{"formula": "ordered Hf₀.₅Ti₄.₅Ge₃", "sg": "P312, no. 149", "case": "arsenic substituting for germanium, substitution level 1/12", "xc": "r2SCAN", "cell length a [Å]": 7.589, "c-axis length [Å]": 5.261, "average bond length at the dopant site (11 nearest neighbors) [Å]": 2.786, "relative change in volume per atom [%]": -0.137}
{"formula": "Ir₂TaZr", "sg": "P4/mmm, no. 123", "case": "cobalt substituting for iridium, substitution level 1/16", "xc": "r2SCAN", "cell length a [Å]": 2.990, "c-axis length [Å]": 7.485, "average bond length at the dopant site (12 nearest neighbors) [Å]": 2.876, "relative change in volume per atom [%]": -0.468}
{"formula": "Sc2BiSbTe6", "sg": "Cm", "xc": "HSE06+D3", "cell length a [Å]": 20.87, "b-axis length [Å]": 4.181, "c-axis length [Å]": 7.444, "density [g/cm^3]": 6.101, "average distance from each atom to its closest neighbor [Å]": 2.909, "lattice parameter β (conventional cell) [deg]": 96.17}
{"formula": "ordered Sn₀.₅Ge₀.₁Si₀.₄", "sg": "Cm, no. 8", "xc": "r2SCAN", "cell length a [Å]": 7.396, "b-axis length [Å]": 21.25, "c-axis length [Å]": 4.265}
{"formula": "Ba2TiSnO6", "sg": "Amm2", "xc": "r2SCAN", "cell length a [Å]": 8.069, "b-axis length [Å]": 5.797, "c-axis length [Å]": 5.824}
{"formula": "SrPtIn2", "sg": "P21/m", "xc": "PBEsol", "cell length a [Å]": 4.456, "b-axis length [Å]": 7.887, "c-axis length [Å]": 5.872, "density [g/cm^3]": 8.916, "average distance from each atom to its closest neighbor [Å]": 2.850, "average distance from Sr to its 13 nearest neighbors [Å]": 3.417}
{"formula": "Hg₁₉Rb₅", "sg": "I4/m, no. 87", "case": "gold substituting for mercury (4-fold site), substitution level 1/19", "xc": "r2SCAN", "cell length a [Å]": 11.82, "c-axis length [Å]": 10.78, "average bond length at the dopant site (4 nearest neighbors) [Å]": 2.880, "relative change in volume per atom [%]": -1.117}
{"formula": "Ga₂Ir", "sg": "P6̄2m, no. 189", "case": "indium substituting for gallium (12-fold site), substitution level 1/18", "xc": "r2SCAN", "cell length a [Å]": 7.138, "c-axis length [Å]": 3.081, "average bond length at the dopant site (12 nearest neighbors) [Å]": 2.861, "relative change in volume per atom [%]": 1.781}
{"formula": "VSe2", "sg": "P63/mmc", "xc": "r2SCAN+D3(BJ)", "cell length a [Å]": 3.364, "c-axis length [Å]": 24.86}
{"formula": "w-boron nitride", "sg": "P6₃mc, no. 186", "case": "platinum substituting for boron, substitution level 1/24", "xc": "r2SCAN", "cell length a [Å]": 2.605, "c-axis length [Å]": 4.234, "average bond length at the dopant site (4 nearest neighbors) [Å]": 1.956, "relative change in volume per atom [%]": 5.208}
{"formula": "Cd₂S₂Se₃Zn₃", "sg": "Imm2, no. 44", "xc": "HSE06", "cell length a [Å]": 4.054, "b-axis length [Å]": 4.071, "c-axis length [Å]": 29.05, "density [g/cm^3]": 5.001, "average distance from each atom to its closest neighbor [Å]": 2.476, "smallest interatomic separation [Å]": 2.385}
{"formula": "rock-salt CsCl", "sg": "Fm-3m", "xc": "PBEsol", "cell length a [Å]": 6.889, "density [g/cm^3]": 3.420, "average distance from each atom to its closest neighbor [Å]": 3.445, "average distance from Cl to its 6 nearest neighbors [Å]": 3.445, "measured": "a = 7.1 Å (rock-salt, high-temperature phase, above 445 C), density = 3.23 g/cm³ (halite type, high-temperature phase)"}